Simulation summary

| Compound | Symmetry | Case | Functional | Remark | Total spin magnetic moment of the cell [μ_B] | Highest spin magnetic moment among all atomic sites [μ_B] |
|---|---|---|---|---|---|---|
| K2RbTeH | P4/mmm, no. 123 | Bi substituting for Te, 1 out of 8 | PBEsol | - | 1 | 0.601 |
| Zn3Hg4MgS8 | P3m1, no. 156 | neutral Hg vacancy (site 4 of 4), cell size N_atoms = 48 | PBEsol | doubtful | 0.182 | 0.038 |
| WLa2O6 | P21/c, no. 14 | N substituting for O (site 2 of 3), 1 out of 24 | vdW-DF | - | 1 | 0.822 |
| Ga2S2Se | I41md, no. 109 | neutral Ga vacancy, cell size N_atoms = 40 | r2SCAN+D4 | - | 1 | 0.342 |